Crystal; Symmetry; System; expt.; Functional; Remark; Result
L21 TaNi2Al; -; -0.5% biaxial strain in the (001) plane; -; r2SCAN meta-GGA; -; "crystal density 10.36 g/cm^3; mean nearest-neighbour distance 2.568 angstrom; minimum first-shell distance around Al 2.568 angstrom; distance from Al to its farthest first-shell neighbor 2.568 angstrom; lattice strain Δd/d_0 of the (001) planes 0.771 %"
ordered Hg0.4Zn0.6Se0.8Te0.2; R3m; +0.5% biaxial strain in the (0001) plane; -; r2SCAN meta-GGA; without LO-TO splitting; highest-frequency Γ mode without LO–TO splitting 228 cm⁻¹
PtIn4; Pm-3m; -; -; HSE06 hybrid DFT; -; density of electronic states g(E) within roughly 0.2 eV on either side of the Fermi level 0.423 states/eV per atom
ordered Ti0.75Zr0.25C; P-6m2; on the lattice of Hf3ZrC4; -; DFT (PBEsol); -; density of electronic states g(E) within roughly 0.2 eV on either side of the Fermi level 0.199 states/eV per atom
TaMoZn4; F-43m; on the lattice of ZrMoZn4; -; DFT (PBEsol); -; ρ(300 K) 46.4 μΩ cm
InB4P5; R3m; -; -; PET-OMat-S (machine-learned potential); -; "single-crystal elastic constant C11 242.7 GPa; single-crystal elastic constant C12 52.54 GPa; single-crystal elastic constant C13 11.83 GPa; single-crystal elastic constant C33 100.8 GPa; single-crystal elastic constant C44 -35.00 GPa"
α-cristobalite SiO2; P41212; +1% biaxial strain in the (110) plane; "unstrained SiO2 (low-cristobalite, P41212): refractive index = 1.484 (at 589 nm, 298 K, synthetic, mean index, white light, immersion); unstrained SiO2 (α-quartz, P3121): exciton binding energy = 0.6 eV (single crystal, approximate, absorption edge minus first exciton peak)"; HSE06+BSE; -; "E_b (lowest direct exciton) 1.342 eV; index of refraction at 589 nm (excitons included) 1.540"
Nb3B2; P4/mbm; -; -; AM05; -; volume 12.5 Å^3/atom
ilmenite magnesium metastannate; -; -; -; HSE06 hybrid DFT; without LO-TO splitting; highest-frequency Γ mode without LO–TO splitting 651 cm⁻¹
RbLi2As; R-3m; -; -; vdW-DF2; -; volume 26.8 Å^3/atom
CaZrGa; P4/nmm; -; -; PET-MAD-S 1.6 (machine-learned potential); -; "G_H 25.77 GPa; Hill-averaged Young's modulus 66.36 GPa; single-crystal elastic constant C11 85.06 GPa; single-crystal elastic constant C12 26.05 GPa; single-crystal elastic constant C13 42.19 GPa; single-crystal elastic constant C33 78.69 GPa"
L12 FeCu3; -; -; -; WC; not the ground state; lowest q = 0 optical phonon frequency ν_opt (minus sign if imaginary) 169.9 cm⁻¹
PoTeSe4; P2/m; +1.8% shear strain between [100] and [010]; -; r²SCAN+D3(BJ); -; "mean nearest-neighbour distance 2.828 angstrom; minimum first-shell distance around Po 2.869 angstrom; distance from Po to its farthest first-shell neighbor 2.883 angstrom"
InBN2; P-4m2; +3% uniaxial strain along [001], other dimensions held; -; DD-RSH-CAM; -; theoretical E_g 1.54 eV
Ag3In2Ge; P6/mmm; -; -; OFR2; -; volume 21.6 Å^3/atom
ScAsS3Se; P1; -; -; r²SCAN+D3(BJ); doubtful: it includes the strain energy of another functional's geometry; heat of formation -0.83 eV/atom
ordered In0.5Al2.5N2As; R3; +1.6% biaxial strain in the (0001) plane; -; HSE06 hybrid DFT; -; theoretical E_g 1.54 eV
Mn5Ga; Cmmm; -; -; DFT (PBEsol); -; compression modulus 225 GPa
HfAuIn; F-43m; -; -; PET-OMAD-S (machine-learned potential); -; heat of formation -0.43 eV/atom
Zn3AsCl2I; Pm; -; -; r2SCAN meta-GGA; -; volume 27.3 Å^3/atom
HfTi2Fe2OsAl6; Cm; -; -; HSE06 hybrid DFT; -; theoretical E_g 0.80 eV
Hf2MoN3; Immm; -; -; r2SCAN meta-GGA; -; heat of formation -1.38 eV/atom
ordered LaCr2Si0.5Ge1.5C; I4mm; -; -; DFT (PBEsol); -; "density of electronic states g(E) within roughly 0.4 eV on either side of the Fermi level 0.717 states/eV per atom; spin polarization around the Fermi energy 4.69 %; maximum local spin moment 0.445 Bohr magnetons"
Sr3Ti2ZrO9; P-3m1; -2.4% biaxial strain in the (0001) plane; -; r2SCAN meta-GGA; -; volume 12.3 Å^3/atom